DFT results

Q: What does MACE-MPA-0 (machine-learned potential) give for Ir2RhAl3 in Cmmm, no. 65 (-1% biaxial strain in the (001) plane)?
A: The energy relative to the unstrained cell is 2.826 meV/atom and the mean in-plane stress, positive in tension is -3.297 GPa.

Q: What does HSE06 give for YV2Ga2 in I4/mmm, no. 139?
A: The lowest optical phonon at the zone centre (negative if imaginary) is 138.9 cm⁻¹.

Task: estimate the rev-vdW-DF2 result for rutile iridium oxide.
Answer: density of states within about 0.2 eV of the Fermi level 0.483 states/eV per atom

Q: What does PET-OMAD-S (machine-learned potential) give for ordered Al0.5In0.5N in Pmn21, no. 31?
A: The bulk modulus is 160 GPa.

Q: What does AM05 give for Li3Sn in Fm-3m (at 3 GPa)?
A: The computed band gap is 0.00 eV.

Q: What does rev-vdW-DF2 give for IrPb in Cmcm, no. 63?
A: The density of states within about 0.4 eV of the Fermi level is 0.864 states/eV per atom and the highest zone-centre vibration of the computed cell is 156.1 cm⁻¹.

Task: estimate the r2SCAN result for Nb3Al5 in Cmmm, no. 65.
Answer: density of states within about 0.2 eV of the Fermi level 0.451 states/eV per atom

Task: estimate the HSE06 result for Mg5HgS2Se2Te2 in P1, no. 1.
Answer: lowest optical phonon at the zone centre (negative if imaginary) 39.21 cm⁻¹

Task: estimate the r2SCAN result for HfPt2Au in I4/mmm (+0.5% biaxial strain in the (001) plane).
Answer: strain normal to the (001) plane -0.538 %

Task: estimate the r2SCAN result for Zn2AsBr in I-42d, no. 122 (on the lattice of Zn2PBr).
Answer: lowest optical phonon at the zone centre (negative if imaginary) 41.13 cm⁻¹, mean electronic relative permittivity 6.440 and long-wavelength refractive index (mean over directions) 2.538

Q: What does r2SCAN give for SrHgSi in P63/mmc (+1.6% uniaxial strain along [0001])?
A: The volume is 26.5 Å³/atom.

Q: What does r2SCAN give for CrB-type vanadium monoboride in Cmcm, no. 63?
A: The longest distance from B to its first shell of neighbours is 1.787 Å.

Task: estimate the r²SCAN+rVV10 result for K2ScSbTeS3 in Pm, no. 6.
Answer: computed band gap 1.56 eV

Q: What does HSE06 give for FeCo3Pt2 in P2/m, no. 10 (remark: doubtful)?
A: The lowest optical phonon at the zone centre (negative if imaginary) is 61.93 cm⁻¹.

Task: estimate the r²SCAN+rVV10 result for Mg2ZnCd3Se4Te2 in Cm, no. 8.
Answer: energy of formation -0.82 eV/atom

Q: What does r2SCAN give for Sc3In3Ga2N8 in P2/m (+1.2% biaxial strain in the (010) plane)?
A: The computed band gap is 1.57 eV.

Q: What does r²SCAN+rVV10+SOC give for Ni5AuSn6 in R-3, no. 148?
A: The volume is 17.6 Å³/atom.

Task: estimate the HSE06+D3 result for tin tetrachloride (SnCl4) in P-43m, no. 215.
Answer: computed band gap 4.81 eV

Task: estimate the PET-OMAD-S (machine-learned potential) result for ScHf3Ti2 in Amm2, no. 38.
Answer: shear modulus (Hill average) 41.06 GPa, Young's modulus (Hill average) 106.4 GPa, highest zone-centre vibration of the computed cell 225.7 cm⁻¹, energy of mixing from ScTi5 and ScHf5 in the P-62m structure 30.73 meV/atom, Poisson's ratio (Hill average) 0.296 and longitudinal speed of sound in a polycrystal 3.909 km/s

Task: estimate the PBEsol result for Zr4RhCu in Cmmm, no. 65 (on the lattice of Ti4RhCu).
Answer: lowest optical phonon at the zone centre (negative if imaginary) 69.79 cm⁻¹

Task: estimate the PBEsol result for SrCo2In2 in I4/mmm, no. 139 (on the lattice of SrIr2In2).
Answer: density of states within about 0.2 eV of the Fermi level 1.363 states/eV per atom, spin polarisation near the Fermi level -55.84 % and largest spin moment on one atom 1.109 μB

Q: What does PBEsol give for Sr2AlBiO6 in I4/m (remark: without LO-TO splitting)?
A: The top optical phonon is 703 cm-1.

Q: What does HSE06 give for LiVF6 in Fm-3m, no. 225?
A: The computed smallest direct gap is 5.034 eV.

Task: estimate the PBEsol result for CsO2F2 in C2/m, no. 12 (on the lattice of RbO2F2) (remark: without LO-TO splitting).
Answer: top optical phonon 1612 cm-1

Q: What does PET-OMat-S (machine-learned potential) give for Zr2Co2Ag in Immm, no. 71?
A: The lowest optical phonon at the zone centre (negative if imaginary) is 109.0 cm⁻¹.

Task: estimate the MACE-MPA-0 (machine-learned potential) result for RuPd5GeSi2 in Amm2, no. 38.
Answer: volume 14.6 Å³/atom

Task: estimate the SevenNet-0 (machine-learned potential) result for CaPd2Pt2Ag in Imm2, no. 44 (remark: without LO-TO splitting).
Answer: top optical phonon 236 cm-1

Q: What does PET-MAD-S 1.6+D3(BJ) (machine-learned potential) give for In2GaAl2Sb5 in Imm2, no. 44?
A: The bulk modulus is 48 GPa.

Q: What does MGGAC give for Cd2Sn2P3Sb in C2, no. 5?
A: The computed smallest direct gap is 1.129 eV.

Q: What does LDA give for Sc3BrCl2I6 in Cm, no. 8 (remark: doubtful)?
A: The hole mass (harmonic mean over directions) is 1.756 m_e.

Task: estimate the HSE12 result for Ti10CdIn in C2/m (-2% uniaxial strain along [100]).
Answer: volume 17.6 Å³/atom

Q: What does HSE06 give for Sn4C5 in I4/m, no. 87?
A: The volume is 14.3 Å³/atom.